Simulation summary

At the B3LYP-D4/C-PCM level, the first intermediate in the aqueous cleavage of the Si-N bond of Si(NH2)2(OH)-NHSiH3 (a cluster model of silicon nitride) by NH2OH (by its O) (3 further explicit waters, etchant at 1 mol/L, associative path; at this point: adduct) shows a length of the Si–N bond to the leaving group of 1.742 Å.
At the r2SCAN ΔSCF on r2SCAN+rVV10 geometries level, a surface O atom (bonded to H and Si, and to B of the adsorbate; 0.3 Å below the adsorbate-free surface's top heavy atom) beside intact adsorbed BCl3 on dried amorphous SiO2, with strained, exposed Si and 1.4 free OH per nm² (coverage 0.69 per nm²) (remark: its lab check passed, but had no case like this; one small patch, and a learned potential made the glass; the surface is metastable, as it has a lower form; at best metastable, as a reacted form is lower) shows a binding energy Eb of the oxygen 1s level with respect to the vacuum level of the surface without adsorbates (calibrated to one measured line) of 540.43 eV, an O 1s core-level shift with respect to the substrate line of 2.27 eV, an initial-state contribution to the O 1s core-level shift relative to the substrate peak of 2.04 eV and an O 1s XPS shift due to final-state effects, measured from the substrate's own peak of 0.23 eV.
According to RPBE + harmonic transition-state theory on rescaled r2SCAN geometries and vibrations, O migration by the interstitial mechanism in CuAl2 (I4/mcm) (in the fastest direction, along [001], under 1 bar each of H2O and H2, as if the solution stayed dilute and no compound formed) (remark: not checked against measurements; beyond the dilute limit, so only a formal value) has a log10 permeability in atoms/(m·s) at 100 °C of 20.6, a log10 permeability in atoms/(m·s) at 400 °C of 20.5 and a log10 permeability in atoms/(m·s) at 800 °C of 20.6.
According to r2SCAN+rVV10, antipolar o-ZrO2 (Pbca) with 3.12% Sr cation substitution compensated by 1.56% vacancies on the O sublattice (in-plane lattice fixed to the polar phase's (111) plane at -1% biaxial strain, most stable orientation of this phase, one Zr31SrO63 special quasirandom structure) has a CN_eff(Sr) of 6.2, an average bond length of Sr of 2.447 Å, a CN_eff(Zr) of 6.7, an average bond length of Zr of 2.141 Å, a CN_eff(O) of 3.4 and an average bond length of O of 2.141 Å.
According to r2SCAN, an In atom (neighbours O at 2.05, 2.09, 2.18, 2.21 and 2.30 Å; nearest metal In at 3.32 Å; 5.6 Å from the defect) at an O vacancy (charge +1; the missing O was bonded to 2 In and 1 Zn; nearest metals In at 2.0 Å, In at 2.1 Å, Zn at 2.1 Å, Ga at 2.9 Å and Zn at 3.4 Å) in InGaZnO4 quenched into the amorphous state at 3 K ps⁻¹ (remark: a learned potential made the glass; this form is never the stable one in HSE06) has a s-projected atomic spin population (PAW sphere) of 0.005 electrons, a np↑ − np↓ within the atomic PAW sphere of 0.002 electrons and a nd↑ − nd↓ in the atom's PAW sphere of 0.001 electrons.
According to HSE06 on r2SCAN geometries, an O atom (bonded to 1 In and 3 Zn; 3.59 Å from the defect) at an O vacancy (charge 0; the missing O was bonded to 2 In, 1 Ga and 1 Zn; nearest metals In at 1.9 Å, In at 2.2 Å, Ga at 2.4 Å, Zn at 3.0 Å and Zn at 3.4 Å) in non-crystalline In–Ga–Zn oxide with [In]:[Ga]:[Zn] = 2:1:3 (remark: such values missed their lab check; a learned potential made the glass; includes a lasting rearrangement of the glass) has a C_Q(¹⁷O) of -1.83 MHz.
At the HSE06 level, antisite N on the O sublattice (NO) in orthorhombic disilicon dinitride oxide (Cmc21, #36) (charge +1, spin 1, about Cs symmetry, nucleus: N with 3 Si at 1.69 to 1.74 Å, 2.73 Å from the atom with the most spin, mean of 2 alike) (remark: HSE06, which gave the structure, may spread the hole too far) shows a ¹⁴N Fermi contact hyperfine constant of 3.75 MHz, a dipolar hyperfine coupling T of ¹⁴N (A∥ = A_iso + 2T) of 2.46 MHz, a ¹⁴N NQCC of -1.72 MHz, a quadrupole asymmetry parameter of 0.07, a site spin magnetisation (Voronoi-cell integration) of 0.084 electrons and a s-projected spin magnetization within the atom's PAW sphere of 0.004 electrons.
According to r2SCAN+rVV10, wurtzite AlN with Y on 16.7% of the cation sites, with the dopants confined to every second basal plane (stress-free, Al40Y8N48 cell, single domain) has a clamped-ion contribution to the piezoelectric constant e33 of -0.49 C/m², an e33^int of 2.08 C/m² and a clamped-ion component C33 of the elastic tensor of 411 GPa.
At the one-shot HSE06 on r2SCAN+rVV10 orbitals and geometries level, a substrate-free ZrO2 film 8 cation layers thick, cut parallel to the (112) plane of the tetragonal P42/nmc crystal (indexed with a = 3.6 Å, b = 3.6 Å, c = 5.2 Å, 1 × (O → NH) per 37 Å² on each surface) (remark: not checked against measurements; it may have no barrier to the lower form; sensitive to the arrangement of H; only metastable) shows an ionisation potential shift relative to the clean slab (measured from the bulk valence band maximum, averaged over the two faces) of 0.88 eV.
At the r2SCAN+rVV10 level, H2O adsorbed on the hydroxylated (1-102) surface of α-Al2O3 carrying 4.1 terminal and 4.1 bridging OH per nm² (molecular adsorption, coverage 0.82 nm⁻²) shows a shortest bond from adsorbate O to surface Al of 1.88 Å, a closest H···O hydrogen-bonding contact from adsorbate O-H to the acceptor O of 1.66 Å and a largest change in O-H bond length on adsorption of 0.039 Å.
At the r2SCAN level, P in an interstitial position (P_{i}) in orthorhombic titanium disilicide (Fddd, #70) (most stable site, P takes a site of Si and pushes that atom out, P next to 4 Si and 4 Ti, host Si displaced off the lattice sites, P taken from PH3 with release of H2) (remark: not checked against measurements; a lower, broken-up form of the interstitial isn't counted) shows a solution energy E_sol excluding zero-point energy of 2.22 eV and a dissolution energy including zero-point vibrational energy of 2.03 eV.
At the HSE06 level, a Si interstitial (Si_{i}) in β-silicon nitride (charge -3, spin 1/2, about C3h symmetry, nucleus: N with 3 Si at 1.70 to 1.81 Å, 3.01 Å from the atom with the most spin, mean of 6 alike) shows a ¹⁴N principal hyperfine coupling constant (smallest in magnitude) of 2.40 MHz, a ¹⁴N HFC principal value Aii (second largest in magnitude) of 2.57 MHz, a principal ¹⁴N hyperfine coupling constant of largest magnitude of 7.31 MHz and a core polarisation term of the ¹⁴N isotropic HFCC of -1.38 MHz.
According to HSE06, an O vacancy with added 2 H near the interface of amorphous SiO2 on amorphous InGaZnO4 (model 2) (1.2 Å into the amorphous InGaZnO4 from interface 1) (remark: one site in one model; the passivant doesn't stay bonded at the defect; this method missed its lab check) has an isotropic Zn-67 hyperfine coupling constant of the atom with the largest spin density, charge state +3 of 435.5 MHz.
At the ωB97M-V//ωB97X-D3(BJ) level, the gas-phase dissociative ionization e⁻ + MoCl5(SH) → MoCl4(SH) + Cl⁺ + 2 e⁻ (remark: not checked against measurements) shows a thermochemical threshold Eth(0 K) of 13.78 eV.
At the r2SCAN on r2SCAN+rVV10 geometries level, a vacuum-separated Hf0.5Zr0.5O2 (001) slab containing 2 cation planes and constructed from the non-centrosymmetric orthorhombic structure (space group Pca2_1) (alternating hafnium and zirconium planes, polar c axis, lattice relaxed in the film plane, areas taken as cut, both faces bare and named by the polarization as cut) (remark: not checked against measurements) shows a parent bulk phase energy with the monoclinic (P21/c) bulk set to zero of 55.3 meV per cation.
At the r2SCAN+rVV10 level, the band of the rock of SiH2 bonded to Ge and Si (mixed with the motion of the slab's own bonds; one mode per cell) at the reacting site before the step SiH2* → SiH* + H* (bridging neighbouring atoms of two dimers in one row (Si and Ge)) on otherwise clean Si(001)-2×1 (2.4 nm² cell) shows a relative contribution of the named vibration to the band of 70 %.